formula, symmetry, system, functional, result
ordered GeS0.5Se0.5, #166, -, DFT-LDA, C44 77.97 GPa; Voigt-Reuss-Hill Poisson ratio ν_VRH 0.194; aggregate compressional wave velocity VP 5.224 km/s; polycrystalline shear wave velocity 3.220 km/s; Debye temperature from elastic constants 391.3 K
ThAsTe, #129, -, PET-OMat-S (machine-learned potential), C44 40.73 GPa; Voigt-Reuss-Hill Poisson ratio ν_VRH 0.279; aggregate compressional wave velocity VP 3.720 km/s; polycrystalline shear wave velocity 2.060 km/s; Debye temperature from elastic constants 226.1 K
RuCoGeSi, P4mm, -, SevenNet-0 (machine-learned potential), C44 10.07 GPa; Voigt-Reuss-Hill Poisson ratio ν_VRH 0.450; aggregate compressional wave velocity VP 5.047 km/s; polycrystalline shear wave velocity 1.526 km/s; Debye temperature from elastic constants 223.6 K
Mn2Ni4AuSi, R-3m, -, SevenNet-l3i5 (machine-learned potential), C44 26.48 GPa
LiAuB2C2, #164, -, SevenNet-l3i5 (machine-learned potential), C44 4.28 GPa; Voigt-Reuss-Hill Poisson ratio ν_VRH 0.310
ordered AlP0.5As0.5, #115, -, PET-MAD-S 1.6 (machine-learned potential), "C44 57.23 GPa; Voigt-Reuss-Hill Poisson ratio ν_VRH 0.252; theoretical Vickers hardness (Hv, empirical model) 6.589 GPa; aggregate compressional wave velocity VP 6.555 km/s; polycrystalline shear wave velocity 3.777 km/s; Debye temperature from elastic constants 447.7 K"
InGaAs2N4, #156, -, PET-OMAD-S (machine-learned potential), C44 34.20 GPa; Voigt-Reuss-Hill Poisson ratio ν_VRH 0.441
K2NiO2, I4/mmm, -, DFT (PBEsol), C44 12.12 GPa; maximum site-projected spin moment 1.199 μ_B; Voigt-Reuss-Hill Poisson ratio ν_VRH 0.286; aggregate compressional wave velocity VP 4.296 km/s; polycrystalline shear wave velocity 2.353 km/s; Debye temperature from elastic constants 290.7 K
CdZn7S6Te2, #156, -, Stillinger-Weber (force field), C44 28.09 GPa
ScSi2TaO8, #82, -, MACE-MPA-0 (machine-learned potential), C44 65.92 GPa; Voigt-Reuss-Hill Poisson ratio ν_VRH 0.308; aggregate compressional wave velocity VP 7.607 km/s; polycrystalline shear wave velocity 4.005 km/s; Debye temperature from elastic constants 624.4 K
BaNbO2S, #123, -, MACE-MPA-0 (machine-learned potential), C44 31.00 GPa; Voigt-Reuss-Hill Poisson ratio ν_VRH 0.296; aggregate compressional wave velocity VP 5.781 km/s; polycrystalline shear wave velocity 3.114 km/s; Debye temperature from elastic constants 399.3 K
Co3Pd, #187, -, PET-OMat-S (machine-learned potential), C44 69.31 GPa; Voigt-Reuss-Hill Poisson ratio ν_VRH 0.301; aggregate compressional wave velocity VP 5.455 km/s; polycrystalline shear wave velocity 2.909 km/s; Debye temperature from elastic constants 420.9 K
GaInN2, P4/mmm, -, PET-MAD-S 1.6 (machine-learned potential), C44 162.8 GPa; Voigt-Reuss-Hill Poisson ratio ν_VRH 0.261; aggregate compressional wave velocity VP 6.895 km/s; polycrystalline shear wave velocity 3.920 km/s; Debye temperature from elastic constants 581.9 K
InGaAlP3, #156, -, PET-OMat-S (machine-learned potential), C44 35.76 GPa
TiRu2Al, #225, using the TiNi2Al cell parameters, DFT (PBE), C44 126.8 GPa; Voigt-Reuss-Hill Poisson ratio ν_VRH 0.325; aggregate compressional wave velocity VP 7.285 km/s; polycrystalline shear wave velocity 3.712 km/s; Debye temperature from elastic constants 529.0 K
TiPtS4, #156, -, MACE-MPA-0+D3(BJ) (machine-learned potential), C44 11.07 GPa; Voigt-Reuss-Hill Poisson ratio ν_VRH 0.285
Co5Pd, #155, -, SevenNet-0 (machine-learned potential), C44 50.71 GPa; Voigt-Reuss-Hill Poisson ratio ν_VRH 0.376; aggregate compressional wave velocity VP 5.064 km/s; polycrystalline shear wave velocity 2.257 km/s; Debye temperature from elastic constants 333.2 K
EuPbTi2O6, #123, -, MACE-MPA-0 (machine-learned potential), C44 97.21 GPa
LiPdSn2, #225, -, DFT (PBEsol), C44 16.55 GPa; Voigt-Reuss-Hill Poisson ratio ν_VRH 0.418; aggregate compressional wave velocity VP 3.583 km/s; polycrystalline shear wave velocity 1.342 km/s; Debye temperature from elastic constants 171.1 K
Mg3SSe2, #156, -, SevenNet-0 (machine-learned potential), C44 14.19 GPa; Voigt-Reuss-Hill Poisson ratio ν_VRH 0.339; aggregate compressional wave velocity VP 5.009 km/s; polycrystalline shear wave velocity 2.470 km/s; Debye temperature from elastic constants 279.9 K
CdZn3S3Se, #160, -, Stillinger-Weber (force field), C44 34.35 GPa; Voigt-Reuss-Hill Poisson ratio ν_VRH 0.304; aggregate compressional wave velocity VP 5.352 km/s; polycrystalline shear wave velocity 2.839 km/s; Debye temperature from elastic constants 337.9 K
SnCdS2, P4/mmm, -, MACE-MPA-0 (machine-learned potential), C44 17.11 GPa; Voigt-Reuss-Hill Poisson ratio ν_VRH 0.328; aggregate compressional wave velocity VP 3.970 km/s; polycrystalline shear wave velocity 2.007 km/s; Debye temperature from elastic constants 236.0 K
ScSbSe2Te, #160, -, SevenNet-l3i5+D3(BJ) (machine-learned potential), C44 17.42 GPa
ordered ZnS0.8Se0.2, #160, -, PET-OMat-S (machine-learned potential), C44 27.79 GPa; Voigt-Reuss-Hill Poisson ratio ν_VRH 0.290; aggregate compressional wave velocity VP 5.085 km/s; polycrystalline shear wave velocity 2.767 km/s; Debye temperature from elastic constants 333.7 K